{"compound": "ZrTiTa2Co2", "space_group": "Cmmm", "system": "1 + 1 superlattice", "method": "r2SCAN", "volume [Å³ per atom]": 15.7}
{"compound": "W4B3C3", "space_group": "Amm2", "system": "(1+1) SL", "method": "HSE06", "theoretical energy gap [eV]": 0.00}
{"compound": "WV2Re2Al", "space_group": "Imm2", "system": "1 + 1 superlattice", "method": "rMS-RPBEl", "density of states within about 0.4 eV of the Fermi energy [states/eV per atom]": 0.604}
{"compound": "Zr2CuAsP", "space_group": "P3m1", "system": "2 + 2 superlattice", "method": "AM05", "density of states within about 0.4 eV of the Fermi energy [states/eV per atom]": 0.435}
{"compound": "VCr2", "space_group": "Fd-3m", "method": "RPA@r²SCAN", "formation energy from the elements [eV per atom]": 0.07}
{"compound": "Re2S2SeTe", "space_group": "P3m1", "method": "r²SCAN+D3(BJ)", "volume [Å³ per atom]": 19.9}
{"compound": "K2RuI6 (potassium ruthenium iodide)", "space_group": "Fm-3m", "method": "PBEsol+DMFT", "largest screened d-shell local moment in the paramagnetic phase [Bohr magnetons]": 1.746, "maximum equal-time d-shell moment [Bohr magnetons]": 2.133}
{"compound": "Fe3Pd4Ni", "space_group": "I4/mmm", "method": "HSE12", "theoretical energy gap [eV]": 0.00}
{"compound": "Pd3Pt3Cu4", "space_group": "P2/c", "system": "2 + 2 superlattice", "method": "MACE-MPA-0 (machine-learned potential)", "modulus of rigidity (Hill average) [GPa]": 60.10, "Young's modulus (Voigt–Reuss–Hill average) [GPa]": 161.6, "ν_H": 0.344, "longitudinal acoustic velocity (polycrystalline average) [km/s]": 4.335, "polycrystalline transverse sound velocity [km/s]": 2.113, "elastic-constant Debye temperature T_D [K]": 291.2}
{"compound": "MoWN2 (molybdenum tungsten nitride)", "space_group": "P-6m2", "system": "(2+2) SL", "method": "SevenNet-l3i5 (machine-learned potential)", "volume [Å³ per atom]": 10.5}
{"compound": "Cs3RbSn4Bi4", "space_group": "Cm", "method": "MACE-MPA-0 (machine-learned potential)", "volume [Å³ per atom]": 43.3}
{"compound": "TiPt2Se3S3", "space_group": "R-3", "system": "(2+2) SL", "method": "rev-vdW-DF2", "volume [Å³ per atom]": 20.6}